Simulation summary

We ran DFT (PBEsol) on Li₃GdAs₂ [P3̄m1] and found that its volume is 17.2 Å³ per atom.
When LiMn₂IO₆ [R3] is calculated with SevenNet-0 (machine-learned potential) (remark: without LO-TO splitting), the highest zone-center phonon frequency is 606 cm⁻¹.
When Ti₃C [R3̄c] (in the Ti₃O lattice) is calculated with optB88-vdW, the density of states within about 0.2 eV of the Fermi level is 0.851 states/eV per atom.
When Ba₂Al₇Sn [P4̄m2] is calculated with AM05, the volume is 23.8 Å³ per atom.
We ran PET-MAD-S 1.6 (machine-learned potential) on ScRhPt₂ [P4/mmm] and found that its elastic constant C44 is 117.7 GPa, its Poisson's ratio (Hill average) is 0.287, its longitudinal speed of sound in a polycrystal is 4.586 km/s, its transverse speed of sound in a polycrystal is 2.506 km/s and its elastic Debye temperature is 334.1 K.
We ran HSE06 hybrid DFT on AlBN₂ [Pmc2₁] ((100) plane strained biaxially by -1.2%) and found that its calculated band gap is 5.79 eV.
When ScInS₂ [R3̄m] is calculated with PBEsol+SOC, the calculated band gap is 0.31 eV.
When GdSH [P6₃/mmc] is calculated with rev-vdW-DF2+U, the net magnetic moment is 2.33 μB per atom.
We ran HSE06 hybrid DFT on GaB₂Sb₃ [P3m1] (remark: doubtful: it includes the strain energy of another functional's geometry) and found that its formation energy is 0.29 eV per atom.
When Ti2S [P-3m1] is calculated with DFT (PBEsol) (remark: without LO-TO splitting), the highest zone-center phonon frequency is 409 cm⁻¹.
When Hf₃Se₄Te₂ [C2/m] ((100) plane strained biaxially by -3%) is calculated with optB88-vdW, the density of states within about 0.2 eV of the Fermi level is 0.161 states/eV per atom, the energy relative to the unstrained cell is 12.09 meV/atom and the mean in-plane stress, positive in tension is -2.073 GPa.
We ran r2SCAN+rVV10 on NbRu5 [Cmmm] and found that its volume is 14.2 Å³ per atom.
When Be₄SO₃ [Amm2] ((001) plane strained biaxially by +2%) is calculated with r2SCAN+D3(BJ), the calculated smallest direct gap is 3.708 eV.
We ran PET-OMAD-S (machine-learned potential) on ordered In₀.₂₅Ga₀.₂₅Al₀.₅Sb [P4̄m2] and found that its volume is 30.3 Å³ per atom.
When RbSrCO3F [P-6m2] (+2% biaxial strain in the (10-10) plane) is calculated with r2SCAN+D3(BJ)-ATM, the static dielectric constant is 7.0.
When Hf2TiTe6 [R-3] is calculated with rVV10, the formation energy is -0.71 eV per atom.
When ordered InP₀.₈As₀.₂ [I4̄m2] is calculated with HSE06 hybrid DFT, the calculated band gap is 1.15 eV.
When Zr₂Zn₃Ga [Pmm2] is calculated with vdW-DF3-opt2, the density of states within about 0.2 eV of the Fermi level is 0.530 states/eV per atom.
We ran DFT (PBEsol) on PbCdSSe [C2/m] (remark: doubtful) and found that its mean electronic relative permittivity is 14.54 and its long-wavelength refractive index (mean over directions) is 3.813.
When Sr₂AgAu₃Al₆ [P6̄m2] is calculated with r2SCAN+SOC, the density of states within about 0.4 eV of the Fermi level is 0.305 states/eV per atom.
We ran PET-MAD-S 1.6 (machine-learned potential) on B3PAsSb [P3m1] (-2.25% biaxial strain in the (0001) plane, other dimensions held) and found that its lowest optical phonon at the zone centre (negative if imaginary) is 100.8 cm⁻¹.
When cubic perovskite BaMoO₃ [Pm3̄m] (-1% [111] uniaxial strain) is calculated with SG4 (remark: without LO-TO splitting), the highest zone-center phonon frequency is 568 cm⁻¹.
We ran r2SCAN meta-GGA on Ba₂NbO₄ [I4/mmm] and found that its formation energy is -3.02 eV per atom.
When TiCu₃ [Pm3̄m] (in the TiPd₃ lattice) is calculated with PBEsol+DMFT, the calculated band gap is 0.00 eV.
When Ag₂InBSe₄ [I4̄] is calculated with DFT-LDA (remark: without LO-TO splitting), the highest zone-center phonon frequency is 545 cm⁻¹.
When NiIr₂ [P3̄m1] is calculated with DFT (PBEsol), the density is 18.83 g/cm³, the mean distance to the nearest neighbour is 2.568 Å, the lattice constant a is 2.671 Å, the lattice constant c is 6.326 Å and the mean distance from the Ni site to its 12 nearest neighbours is 2.619 Å.
We ran PET-MAD-S 1.6 (machine-learned potential) on Th3P4-type Hf₃N₄ (+3% [110] uniaxial strain) (remark: without LO-TO splitting) and found that its highest zone-center phonon frequency is 679 cm⁻¹.
We ran DFT (PBEsol) on K2MgZnSTe2 [Cm] and found that its volume is 30.1 Å³ per atom.
We ran r2SCAN meta-GGA on Rb3AuI4 [Cmmm] and found that its calculated smallest direct gap is 3.069 eV.
When Ni2As [P4/nmm] (on the lattice of Cu2As) is calculated with r2SCAN meta-GGA, the density of states within about 0.2 eV of the Fermi level is 0.963 states/eV per atom, the Drude plasma energy (mean over directions) is 4.495 eV, the Drude plasma energy (in the basal plane) is 4.790 eV, the Drude plasma energy (along c) is 3.838 eV, the resistivity times mean free path, ρλ (mean over directions) is 8.390 10⁻¹⁶ Ω m² and the resistivity times mean free path, ρλ (in the basal plane) is 7.616 10⁻¹⁶ Ω m².
We ran r2SCAN meta-GGA on HfRhPdAg [Pmmm] and found that its volume is 16.0 Å³ per atom.
When Ag₂Cu₂TiTe₄ [I4̄2m] is calculated with HSE06 hybrid DFT, the volume is 27.1 Å³ per atom.